DFT results

Q: What does HSE06 (partly with r²SCAN force constants) + T-matrix and Boltzmann transport give for O<sub>i</sub> in 4H-SiC (4H polytype, -2 charge state, defect concentration 1×10²⁰ cm⁻³, free-carrier scattering neglected, directionally averaged) (remark: the same calculation in r2SCAN missed its lab check on dopants that give free carriers; the defect's scattering is probably a little low)?
A: The lattice thermal conductivity at 300 K (with only the defect's force-constant change, as if it had no mass) is 311 W/(m K).